r2SCAN predicts that a Zn atom (bonded to 4 O; 3.00 Å from the defect) at an O vacancy holding two H (charge 0; as two H on metals; the missing O was bonded to 2 Ga and 1 Zn; nearest metals Zn at 1.7 Å, Ga at 2.3 Å, Ga at 2.3 Å, Zn at 3.4 Å and Ga at 3.4 Å) in amorphous Ga-Zn-O with Ga:Zn = 1:2 (remark: such values missed their lab check; a learned potential made the glass) has a quadrupole coupling C_Q of ⁶⁷Zn of 16.7 MHz and a field-gradient asymmetry η of 0.62.
HSE06 on r2SCAN geometries predicts that a Zn atom (bonded to 4 O; 2.91 Å from the defect) at interstitial H (charge +1; as a hydroxyl; nearest metals Zn at 2.5 Å, In at 2.6 Å, Zn at 2.7 Å, Ga at 2.9 Å and Zn at 2.9 Å) in amorphous In-Ga-Zn-O (In:Ga:Zn = 2:1:1) (remark: such values missed their lab check; a learned potential made the glass; includes a lasting rearrangement of the glass) has a quadrupole coupling C_Q of ⁶⁷Zn of -21.4 MHz.
LAK on r2SCAN geometries gives a Zn atom (bonded to 3 O; to 4 O without the defect; 1.82 Å from the defect) at an O vacancy (charge 0; the missing O was bonded to 3 In and 1 Zn; nearest metals In at 1.6 Å, Zn at 1.8 Å, In at 2.0 Å, In at 2.9 Å and In at 3.7 Å) in amorphous In-Zn-O with In:Zn = 2:1 (remark: such values missed their lab check; a learned potential made the glass; includes a lasting rearrangement of the glass) a quadrupole coupling C_Q of ⁶⁷Zn of 29.9 MHz.
LAK on r2SCAN geometries predicts that a Zn atom (with a share of the trapped electrons; neighbours O at 2.01, 2.05 and 2.09 Å; nearest metal In at 2.77 Å; 3.52 Å from the defect) at interstitial H (charge -1; as a hydroxyl; nearest metals Zn at 2.5 Å, In at 2.5 Å, Zn at 2.5 Å, Zn at 2.6 Å and In at 2.7 Å) in amorphous In-Ga-Zn-O (In:Ga:Zn = 2:1:3) (remark: such values missed their lab check; a learned potential made the glass; it may ionize in a larger cell; metals trap two of the electrons, and in HSE06 such forms are almost never as stable as charge +1) has a quadrupole coupling C_Q of ⁶⁷Zn of 9.1 MHz and a field-gradient asymmetry η of 0.61.
r2SCAN gives a Zn atom (bonded to 4 O; 3.44 Å from the defect) at an O vacancy holding two H (charge +2; as one H on metal and a hydroxyl; the missing O was bonded to 2 Ga and 1 Zn; nearest metals Ga at 1.5 Å, Zn at 2.4 Å, Ga at 2.5 Å, Zn at 3.1 Å and Zn at 3.3 Å) in amorphous Ga-Zn-O with Ga:Zn = 1:1 (remark: such values missed their lab check; a learned potential made the glass; the sign means little, as η is near 1) a quadrupole coupling C_Q of ⁶⁷Zn of 25.4 MHz and a field-gradient asymmetry η of 0.90.
HSE06 on r2SCAN geometries gives a Zn atom (bonded to 5 O; 2.50 Å from the defect) at interstitial H (charge -1; as a hydroxyl; nearest metals In at 2.5 Å, In at 2.5 Å, Zn at 2.5 Å, In at 2.6 Å and In at 2.7 Å) in amorphous In-Ga-Zn oxide (In:Ga:Zn = 5:1:3) (remark: such values missed their lab check; a learned potential made the glass; it may ionize in a larger cell; metals trap two of the electrons, and in HSE06 such forms are almost never as stable as charge +1; includes a lasting rearrangement of the glass) a quadrupole coupling C_Q of ⁶⁷Zn of -26.3 MHz.
HSE06 on r2SCAN geometries predicts that a Zn atom (bonded to 4 O; 3.94 Å from the defect) at an O vacancy holding two H (charge +2; as one H on metal and a hydroxyl; the missing O was bonded to 4 Zn; nearest metals Zn at 1.9 Å, Zn at 2.0 Å, Zn at 2.2 Å, Zn at 2.4 Å and Zn at 2.7 Å) in amorphous In-Zn-O with In:Zn = 1:5 (remark: such values missed their lab check; a learned potential made the glass; the sign means little, as η is near 1) has a quadrupole coupling C_Q of ⁶⁷Zn of 20.5 MHz.
LAK on r2SCAN geometries gives a Zn atom (bonded to 5 O at 1.96 to 2.28 Å) in amorphous In-Ga-Zn-O (In:Ga:Zn = 1:3:6) (non-defective cell, melt-quench realization 6) (remark: such values missed their lab check; a learned potential made the glass; the sign means little, as η is near 1) a quadrupole coupling C_Q of ⁶⁷Zn of 16.0 MHz.
LAK on r2SCAN geometries predicts that a Zn atom (bonded to 4 O; 3.82 Å from the defect) at an O vacancy with one H 2.3 Å away (charge -1; as H on metal; the missing O was bonded to 2 Ga and 1 Zn; the metals nearest to the vacant site are Zn at 1.2 Å, Ga at 1.7 Å, Ga at 2.5 Å, Ga at 3.0 Å and Ga at 3.1 Å) in amorphous Ga-Zn oxide (Ga:Zn = 2:1) (remark: such values missed their lab check; a learned potential made the glass; metals trap two of the electrons) has a quadrupole coupling C_Q of ⁶⁷Zn of 17.5 MHz.
HSE06 on r2SCAN geometries predicts that a Zn atom (with a share of the trapped electrons; neighbours O at 2.01, 2.02 and 2.26 Å; nearest metal Zn at 2.84 Å; 1.58 Å from the defect) at an O vacancy with one H 2.3 Å away (charge -1; as H on metal; the missing O was bonded to 2 In and 2 Zn; the metals nearest to the vacant site are Zn at 1.6 Å, In at 1.8 Å, Zn at 1.9 Å, In at 2.3 Å and Ga at 3.4 Å) in amorphous InGaZnO4 (cooled at 270 K/ps) (remark: such values missed their lab check; a learned potential made the glass; it may ionize in a larger cell; metals trap two of the electrons, and in HSE06 such forms are almost never as stable as charge +1; the sign means little, as η is near 1) has a quadrupole coupling C_Q of ⁶⁷Zn of -19.9 MHz and a field-gradient asymmetry η of 0.89.
r2SCAN gives a Zn atom (bonded to 4 O; 3.35 Å from the defect) at an O vacancy holding one H (charge -1; as H on metal; the missing O was bonded to 1 In and 2 Zn; nearest metals Zn at 1.7 Å, Zn at 1.9 Å, In at 2.1 Å, Zn at 3.3 Å and Zn at 3.5 Å) in amorphous In-Zn-O with In:Zn = 1:1 (remark: such values missed their lab check; a learned potential made the glass; it may ionize in a larger cell; metals trap two of the electrons, and in HSE06 such forms are almost never as stable as charge +1) a quadrupole coupling C_Q of ⁶⁷Zn of 26.2 MHz and a field-gradient asymmetry η of 0.63.
HSE06 on r2SCAN geometries predicts that a Zn atom (bonded to 4 O; 3.40 Å from the defect) at interstitial H (charge +1; as a hydroxyl; nearest metals Zn at 2.5 Å, In at 2.6 Å, Zn at 2.6 Å, Zn at 2.6 Å and In at 3.0 Å) in amorphous In-Zn-O with In:Zn = 1:2 (remark: such values missed their lab check; a learned potential made the glass; includes a lasting rearrangement of the glass) has a quadrupole coupling C_Q of ⁶⁷Zn of 19.5 MHz.
LAK on r2SCAN geometries gives a Zn atom (bonded to 4 O; to 5 O without the defect; 3.72 Å from the defect) at interstitial H (charge +1; as a hydroxyl; nearest metals Zn at 2.4 Å, In at 2.5 Å, Zn at 2.5 Å, In at 2.6 Å and Zn at 2.7 Å) in amorphous In-Ga-Zn-O (In:Ga:Zn = 1:1:4) (remark: such values missed their lab check; a learned potential made the glass; includes a lasting rearrangement of the glass) a quadrupole coupling C_Q of ⁶⁷Zn of 22.9 MHz.
LAK on r2SCAN geometries predicts that a Zn atom (bonded to 4 O; 3.75 Å from the defect) at interstitial H (charge -1; as H on metal; nearest metals Zn at 1.8 Å, Zn at 1.8 Å, Zn at 2.6 Å, Zn at 2.8 Å and Zn at 2.8 Å) in amorphous Ga-Zn-O with Ga:Zn = 1:5 (remark: such values missed their lab check; a learned potential made the glass; usually not the lowest form at this charge) has a quadrupole coupling C_Q of ⁶⁷Zn of -19.4 MHz.
HSE06 on r2SCAN geometries gives a Zn atom (bonded to 4 O; 3.74 Å from the defect) at an O vacancy holding one H (charge -1; as H on metal; the missing O was bonded to 2 Ga and 1 Zn; nearest metals Ga at 1.5 Å, Ga at 1.7 Å, Zn at 2.3 Å, Ga at 3.2 Å and Ga at 3.3 Å) in amorphous In-Ga-Zn oxide (In:Ga:Zn = 1:3:2) (remark: such values missed their lab check; a learned potential made the glass; metals trap two of the electrons, and in HSE06 such forms are almost never as stable as charge +1) a quadrupole coupling C_Q of ⁶⁷Zn of -33.7 MHz.
HSE06 on r2SCAN geometries gives a Zn atom (bonded to 4 O; 2.81 Å from the defect) at interstitial H (charge -1; as a hydroxyl; nearest metals In at 2.7 Å, Zn at 2.7 Å, Ga at 2.8 Å, Zn at 2.8 Å and Zn at 3.3 Å) in amorphous In-Ga-Zn-O (In:Ga:Zn = 5:1:6) (remark: such values missed their lab check; a learned potential made the glass; it may ionize in a larger cell; metals trap two of the electrons, and in HSE06 such forms are almost never as stable as charge +1) a quadrupole coupling C_Q of ⁶⁷Zn of 19.2 MHz.
LAK on r2SCAN geometries gives a Zn atom (bonded to 4 O; 3.89 Å from the defect) at interstitial H (charge -1; as a hydroxyl; nearest metals Zn at 2.4 Å, Zn at 2.4 Å, Zn at 2.7 Å, Zn at 2.8 Å and Zn at 2.9 Å) in amorphous In-Zn oxide (In:Zn = 1:3) (remark: such values missed their lab check; a learned potential made the glass; it may ionize in a larger cell; metals trap two of the electrons, and in HSE06 such forms are almost never as stable as charge +1; includes a lasting rearrangement of the glass) a quadrupole coupling C_Q of ⁶⁷Zn of 23.4 MHz.
r2SCAN predicts that a Zn atom (with a share of the trapped electrons; neighbours O at 1.93, 1.95 and 1.98 Å; nearest metal Ga at 2.47 Å; 1.49 Å from the defect) at an O vacancy (charge 0; the missing O was bonded to 2 Ga and 1 Zn; nearest metals Zn at 1.5 Å, Ga at 1.8 Å, Ga at 2.1 Å, Zn at 3.1 Å and Zn at 3.3 Å) in amorphous In-Ga-Zn-O (In:Ga:Zn = 1:1:2) (remark: such values missed their lab check; a learned potential made the glass; includes a lasting rearrangement of the glass; the sign means little, as η is near 1) has a quadrupole coupling C_Q of ⁶⁷Zn of 16.4 MHz and a field-gradient asymmetry η of 0.91.
LAK on r2SCAN geometries predicts that a Zn atom (bonded to 3 O; 3.97 Å from the defect) at an O vacancy holding one H (charge +1; as H on metal; the missing O was bonded to 2 In and 2 Zn; nearest metals Zn at 1.9 Å, Zn at 1.9 Å, In at 2.1 Å, In at 2.5 Å and Zn at 3.7 Å) in amorphous In-Ga-Zn oxide (In:Ga:Zn = 3:1:1) (remark: such values missed their lab check; a learned potential made the glass) has a quadrupole coupling C_Q of ⁶⁷Zn of 52.8 MHz.
HSE06 on r2SCAN geometries gives a Zn atom (bonded to 4 O; 2.75 Å from the defect) at interstitial H (charge -1; as a hydroxyl; nearest metals Ga at 2.6 Å, In at 2.7 Å, In at 2.7 Å, Zn at 2.8 Å and Zn at 2.8 Å) in amorphous In-Ga-Zn-O (In:Ga:Zn = 3:1:2) (remark: such values missed their lab check; a learned potential made the glass; metals trap two of the electrons, and in HSE06 such forms are almost never as stable as charge +1; includes a lasting rearrangement of the glass) a quadrupole coupling C_Q of ⁶⁷Zn of 28.0 MHz.
r2SCAN predicts that a Zn atom (bonded to 5 O; 3.46 Å from the defect) at an O vacancy (charge 0; the missing O was bonded to 1 In and 2 Ga; nearest metals Ga at 1.7 Å, Ga at 1.8 Å, In at 2.6 Å, In at 3.2 Å and Zn at 3.5 Å) in amorphous In-Ga-Zn oxide (In:Ga:Zn = 2:3:1) (remark: such values missed their lab check; a learned potential made the glass) has a quadrupole coupling C_Q of ⁶⁷Zn of -23.9 MHz and a field-gradient asymmetry η of 0.28.
r2SCAN with semicore states gives a Zn atom (bonded to 4 O at 1.91 to 2.01 Å) in amorphous In-Zn oxide (In:Zn = 5:1) (defect-free, quenched sample 6) (remark: such values missed their lab check; a learned potential made the glass) a quadrupole coupling C_Q of ⁶⁷Zn of 18.8 MHz.
HSE06 on r2SCAN geometries gives a Zn atom (bonded to 4 O; 3.78 Å from the defect) at an O vacancy (charge +2; the missing O was bonded to 2 In and 1 Zn; nearest metals In at 2.3 Å, Zn at 2.6 Å, Zn at 2.8 Å, In at 2.9 Å and Zn at 3.2 Å) in amorphous In-Ga-Zn-O (In:Ga:Zn = 2:1:2) (remark: such values missed their lab check; a learned potential made the glass) a quadrupole coupling C_Q of ⁶⁷Zn of 30.8 MHz.
LAK on r2SCAN geometries predicts that a Zn atom (with a share of the trapped electrons; neighbours O at 1.94, 1.97 and 2.00 Å; nearest metal Ga at 2.51 Å; 1.54 Å from the defect) at an O vacancy (charge 0; the missing O was bonded to 2 In and 1 Ga; nearest metals Zn at 1.5 Å, Ga at 1.8 Å, In at 2.2 Å, In at 2.4 Å and In at 3.7 Å) in amorphous In-Ga-Zn oxide (In:Ga:Zn = 1:2:1) (remark: such values missed their lab check; a learned potential made the glass) has a quadrupole coupling C_Q of ⁶⁷Zn of 12.3 MHz and a field-gradient asymmetry η of 0.73.
r2SCAN predicts that a Zn atom (bonded to 4 O; 2.42 Å from the defect) at an O vacancy holding two H (charge +2; as one H on metal and a hydroxyl; the missing O was bonded to 2 Ga and 1 Zn; nearest metals Ga at 1.9 Å, Ga at 2.2 Å, Zn at 2.6 Å, Ga at 3.0 Å and Ga at 3.6 Å) in amorphous In-Ga-Zn-O (In:Ga:Zn = 1:4:1) (remark: such values missed their lab check; a learned potential made the glass) has a quadrupole coupling C_Q of ⁶⁷Zn of 21.7 MHz and a field-gradient asymmetry η of 0.23.